Formula & Space group & Case & Functional & Remark & Result \\
\hline
InAs & - & Au on the In site (Au_In), charge-neutral, N↑ − N↓ = 2 & HSE06 (partly with r2SCAN force constants) + T-matrix and Boltzmann transport & the same calculation in r2SCAN missed its lab check; leaves out scattering by the defect's spin or reorientation; from a small supercell, whose images affect the defect strongly & lattice thermal conductivity κ_L (300 K, 1e17 defects/cm³) 26.9 W m-1 K-1; κ_L at 300 K with 1 × 10¹⁸ defects/cm³ 24.8 W m-1 K-1; lattice thermal conductivity at 300 K for a defect concentration of 1 × 10¹⁹ cm⁻³ 17.9 W m-1 K-1; phononic thermal conductivity at 300 K with 1 × 10²⁰ defects per cubic centimeter 9.06 W m-1 K-1; lattice part of the thermal conductivity at 300 K with 1 × 10²¹ defects per cm³ 3.39 W m-1 K-1 \\
monoclinic HfO₂ & - & As on the O site (As_O), O site with CN = 3, charge q = +1, As off-site after optimization, akin to a close interstitial–vacancy pair, carrier scattering excluded, defect conc. 1E20/cm³, directional avg. & HSE06 (partly with r2SCAN force constants) + T-matrix and Boltzmann transport & the same calculation in r2SCAN missed its lab check on dopants that give free carriers; the host's anharmonic force constants fit less well than usual & lattice thermal conductivity at 300 K with defect scattering from the mass difference only 12.5 W m-1 K-1 \\
GaInZnO₄ & R3m & Mn on the Zn site (Mn_Zn), ordered structure, charge state +3, 2 unpaired electrons, phonon-carrier scattering neglected, defect concentration 1×10²⁰ cm⁻³, directionally averaged & HSE06 (partly with r2SCAN force constants) + T-matrix and Boltzmann transport & the same calculation in r2SCAN missed its lab check on dopants that give free carriers; leaves out scattering by the defect's spin or reorientation; the real, disordered material conducts heat much less well & lattice thermal conductivity at 300 K with defect scattering from the mass difference only 24.5 W m-1 K-1 \\
3C-SiC & - & Re on the Si site (Re_Si), defect charge +1, spin moment 2 μ_B, concentration 1·10²⁰ cm⁻³, neglecting scattering by free electrons and holes & PBEsol (partly with r2SCAN force constants) + T-matrix and Boltzmann transport & the same calculation in r2SCAN missed its lab check on dopants that give free carriers; leaves out scattering by the defect's spin or reorientation & lattice thermal conductivity at 300 K with defect scattering from the mass difference only 165 W m-1 K-1 \\
ZnO & - & B on the O site (B_O), q = +3, B relaxed off-site to a vacancy–interstitial-like geometry, no electron–phonon scattering, isotropic average & PBEsol (partly with r2SCAN force constants) + T-matrix and Boltzmann transport & the same calculation in r2SCAN missed its lab check on dopants that give free carriers; the defect's scattering is probably a little low; from a small supercell, whose images affect the defect strongly; the force constants are rough & lattice thermal conductivity κ_L (300 K, 1e17 defects/cm³) 46.2 W m-1 K-1; κ_L at 300 K with 1 × 10¹⁸ defects/cm³ 44.9 W m-1 K-1; lattice thermal conductivity at 300 K for a defect concentration of 1 × 10¹⁹ cm⁻³ 36.6 W m-1 K-1; phononic thermal conductivity at 300 K with 1 × 10²⁰ defects per cubic centimeter 18.3 W m-1 K-1; lattice part of the thermal conductivity at 300 K with 1 × 10²¹ defects per cm³ 6.07 W m-1 K-1 \\
rutile SnO2 & P42/mnm & As on O's site, charge +3, As relaxed off the site, like an interstitial beside a vacancy, no free-carrier scattering, 1e20 defects/cm³, averaged over directions & PBEsol (partly with r2SCAN force constants) + T-matrix and Boltzmann transport & the same calculation in r2SCAN missed its lab check on dopants that give free carriers & lattice thermal conductivity at 300 K with defect scattering from the mass difference only 34.9 W m-1 K-1 \\
ZnTe & - & Sn on the Zn site (Sn_Zn), charge state 0, off-center Sn resembling a vacancy-interstitial pair, defect density 1e20 cm⁻³ & HSE06 (partly with r2SCAN force constants) + T-matrix and Boltzmann transport & the same calculation in r2SCAN missed its lab check & 300 K lattice thermal conductivity with phonon MFPs boundary-limited to 20 nm 2.08 W m-1 K-1; 300 K lattice thermal conductivity with phonon MFPs boundary-limited to 100 nm 3.61 W m-1 K-1; 300 K lattice thermal conductivity with phonon MFPs boundary-limited to 1000 nm 5.99 W m-1 K-1 \\
zinc-blende GeSi & - & Er on Ge's site, ordered model, charge +1, Er relaxed off the site, no free-carrier scattering & r2SCAN + T-matrix and Boltzmann transport & this method missed its lab check on dopants that give free carriers; the real, disordered material conducts heat much less well; sensitive to a small gap between the defect's levels & lattice thermal conductivity κ_L (300 K, 1e17 defects/cm³) 125 W m-1 K-1; κ_L at 300 K with 1 × 10¹⁸ defects/cm³ 112 W m-1 K-1; lattice thermal conductivity at 300 K for a defect concentration of 1 × 10¹⁹ cm⁻³ 71.1 W m-1 K-1; phononic thermal conductivity at 300 K with 1 × 10²⁰ defects per cubic centimeter 27.8 W m-1 K-1 \\
wurtzite GaN & P63mc & Ni on Ga's site, charge -1, 2 unpaired electrons, no free-carrier scattering, 1e20 defects/cm³, averaged over directions & PBEsol (partly with r2SCAN force constants) + T-matrix and Boltzmann transport & the same calculation in r2SCAN missed its lab check on dopants that give free carriers; the defect's scattering is probably a little low; leaves out scattering by the defect's spin or reorientation; from a small supercell, whose images affect the defect strongly; sensitive to a small gap between the defect's levels & 300 K lattice thermal conductivity with phonon MFPs boundary-limited to 20 nm 16.6 W m-1 K-1; 300 K lattice thermal conductivity with phonon MFPs boundary-limited to 100 nm 37.0 W m-1 K-1; 300 K lattice thermal conductivity with phonon MFPs boundary-limited to 1000 nm 66.3 W m-1 K-1 \\
β-Si3N4 & P63/m & V on Si's site, charge +1, no free-carrier scattering, 1e20 defects/cm³ & r2SCAN + T-matrix and Boltzmann transport & this method missed its lab check on dopants that give free carriers; the defect's scattering is probably a little low; this method makes the pure crystal's conductivity far too high & in-plane (⊥ c) lattice thermal conductivity at 300 K 92.2 W m-1 K-1; κ_ph(300 K) along c 181 W m-1 K-1 \\
diamond cubic Si & Fd-3m & S on Si's site, neutral, 1e20 defects/cm³ & r2SCAN + T-matrix and Boltzmann transport & this method missed its lab check; rough, as its electronic state depends on the k-points; sensitive to a small gap between the defect's levels & lattice thermal conductivity at 300 K with defect scattering from the mass difference only 163 W m-1 K-1; κ_lat at 300 K with the defect modeled as a pure force-constant perturbation 59.0 W m-1 K-1 \\
MgO & - & P interstitial (Pᵢ), charge state -1, free-carrier scattering neglected & PBEsol (partly with r2SCAN force constants) + T-matrix and Boltzmann transport & the same calculation in r2SCAN missed its lab check on dopants that give free carriers; the defect's scattering is probably a little low & lattice thermal conductivity κ_L (300 K, 1e17 defects/cm³) 54.2 W m-1 K-1; κ_L at 300 K with 1 × 10¹⁸ defects/cm³ 53.7 W m-1 K-1; lattice thermal conductivity at 300 K for a defect concentration of 1 × 10¹⁹ cm⁻³ 49.3 W m-1 K-1; phononic thermal conductivity at 300 K with 1 × 10²⁰ defects per cubic centimeter 31.3 W m-1 K-1; lattice part of the thermal conductivity at 300 K with 1 × 10²¹ defects per cm³ 11.4 W m-1 K-1 \\
zinc-blende AlP & - & Zn interstitial (Znᵢ), charge state +2, free-carrier scattering neglected & PBEsol (partly with r2SCAN force constants) + T-matrix and Boltzmann transport & the same calculation in r2SCAN missed its lab check on dopants that give free carriers; the defect's scattering is probably a little low & lattice thermal conductivity κ_L (300 K, 1e17 defects/cm³) 82.4 W m-1 K-1; κ_L at 300 K with 1 × 10¹⁸ defects/cm³ 80.7 W m-1 K-1; lattice thermal conductivity at 300 K for a defect concentration of 1 × 10¹⁹ cm⁻³ 68.6 W m-1 K-1; phononic thermal conductivity at 300 K with 1 × 10²⁰ defects per cubic centimeter 38.2 W m-1 K-1; lattice part of the thermal conductivity at 300 K with 1 × 10²¹ defects per cm³ 14.8 W m-1 K-1 \\
alpha-Ga₂O₃ & - & N on the O site (N_O), q = +5, N relaxed into a vacancy–N_i-like complex, phonon–electron scattering omitted, n_def = 1 × 10^20 cm^-3 & HSE06 (partly with r2SCAN force constants) + T-matrix and Boltzmann transport & the same calculation in r2SCAN missed its lab check on dopants that give free carriers; the defect's scattering is probably a little low & in-plane (⊥ c) lattice thermal conductivity at 300 K 9.03 W m-1 K-1; κ_ph(300 K) along c 10.3 W m-1 K-1 \\
C & Fd3̄m & Bi at a substitutional site (Bi_C), uncharged, spin magnetic moment 1 μ_B & PBEsol (partly with r2SCAN force constants) + T-matrix and Boltzmann transport & the same calculation in r2SCAN missed its lab check; leaves out scattering by the defect's spin or reorientation; rough, as it's largely extrapolated to long waves; from a small supercell, whose images affect the defect strongly & lattice part of the thermal conductivity at 300 K with 1 × 10²¹ defects per cm³ 66.8 W m-1 K-1 \\
AlSb & - & Ta on the Al site (Ta_Al), charge-neutral, N↑ − N↓ = 2 & r2SCAN + T-matrix and Boltzmann transport & this method missed its lab check; leaves out scattering by the defect's spin or reorientation & lattice thermal conductivity κ_L (300 K, 1e17 defects/cm³) 62.6 W m-1 K-1; κ_L at 300 K with 1 × 10¹⁸ defects/cm³ 60.6 W m-1 K-1; lattice thermal conductivity at 300 K for a defect concentration of 1 × 10¹⁹ cm⁻³ 48.7 W m-1 K-1; phononic thermal conductivity at 300 K with 1 × 10²⁰ defects per cubic centimeter 23.5 W m-1 K-1; lattice part of the thermal conductivity at 300 K with 1 × 10²¹ defects per cm³ 7.66 W m-1 K-1 \\